DFT results

Crystal, Space group, System, Theory, Remark, V/N [A^3/atom]
Ta2HfW5, Pmm2, -, GGA-PBEsol, -, 17
MgZnO2, "P-6m2, hexagonal", -, GGA-PBEsol, -, 11
infinite-layer CaCuO2, -, -, optB86b-vdW, -, 12
Mn2CoIn, "F-43m, cubic", -1.5% biaxial strain in the (111) plane, HISS, not the ground state; doubtful, 17